Simulation summary

With r2SCAN+U, we obtain for Fe₂MgBa₂B₂P₄O₁₈ [P1] a mean Bader charge (Ba) of 1.70 e, a mean Bader charge (Mg) of 1.76 e, a mean Bader charge (Fe) of 1.54 e, a mean Bader charge (B) of 2.43 e, a mean Bader charge (P) of 3.87 e and a mean Bader charge (O) of -1.59 e. Calculations on Zn₅Hf₃ [Cmcm] with r2SCAN meta-GGA yield a reflectance (450 nm) of 44 %, a reflectance (550 nm) of 49 %, a reflectance (633 nm) of 59 % and a reflectance (650 nm) of 60 %. With r2SCAN meta-GGA, we obtain for SnNb₄C₂Se [P6̄m2] a volume of 15.4 Å³ per atom. With r2SCAN+rVV10 shifted to the HSE06 gap, we obtain for Rb2PbSnBi2 [P3m1] a theoretical onset above band gap of 0.11 eV, an onset of direct absorption at 10 per μm of 1.23 eV, a direct absorption at 589 nm of 35 per μm and an efficiency of an ideal solar cell 0.5 μm thick by direct absorption of 3.4 %. With r2SCAN meta-GGA, we obtain for Ag₄MgSc₃ [P4/mmm] an elastic constant (C11) of 104 GPa, an elastic constant (C12) of 71.8 GPa, an elastic constant (C13) of 70.4 GPa, an elastic constant (C33) of 109 GPa, an elastic constant (C44) of 48.7 GPa and an elastic constant (C66) of 53.2 GPa. With HSE06 hybrid DFT, we obtain for UCs₂Br₆ [Fm3̄m] a theoretical band gap of 3.01 eV. With r2SCAN+rVV10, we obtain for LaZrSb2 [R-3m] a band centre from the Fermi level (filled shells, Sb 5s) of -9.61 eV, an electrons per atom (filled shells, Sb 5p) of 3.7 and a band centre from the Fermi level (filled shells, Sb 5p) of -2.89 eV. With r2SCAN+U, we obtain for Cs2RbCeCl6 [Fm-3m] a magnetisation of 0.029 T. With r2SCAN+rVV10, we obtain for C₁₃H₁₀Br₂N₂ [C2/c] a distance to the next valence band of 0.00 eV. Calculations on Zn₈PdCo₂ [Immm] with r2SCAN meta-GGA yield a largest spin moment within a sphere of 1.45 μB. Calculations on HgCs₂H₂Br₆ [C2/m] with r2SCAN+rVV10 yield an energy of formation of -0.98 eV per atom. With r2SCAN meta-GGA, we obtain for ordered Rb₀.₄Li₀.₆F [Ibam] an electron density of states mass of 0.70 m_e, an effective density of conduction states at 300 K of 1.5e+19 per cm³, a distance to the next conduction band of 1.24 eV, a hole mass of 3.6 m_e, a hole density of states mass of 6.8 m_e and an effective density of valence states at 300 K of 4.4e+20 per cm³. Calculations on K2CuSbCl6 [P1] with HSE06 hybrid DFT yield a theoretical least direct gap of 3.21 eV, a theoretical band gap with spin-orbit coupling of 2.94 eV and a theoretical least direct gap with spin-orbit coupling of 3.11 eV. Calculations on FeNi12Si3 [P4/mmm] with r2SCAN meta-GGA yield a mean Bader basin volume (Fe) of 9.9 Å³, a mean Bader basin volume (Ni) of 10.5 Å³ and a mean Bader basin volume (Si) of 10.8 Å³. Calculations on NiZr₂Si₂ [C2/m] with r2SCAN meta-GGA yield an absorption of a small sphere in water (400 to 700 nm) of 14 μm²/μm³ and an absorption of a small sphere in water (700 to 1350 nm) of 5.0 μm²/μm³. Calculations on AgY₂Ge [P2₁/m] with r2SCAN meta-GGA yield a mean Bader basin volume (Y) of 17.6 Å³, a mean Bader basin volume (Ag) of 29.2 Å³ and a mean Bader basin volume (Ge) of 31.6 Å³.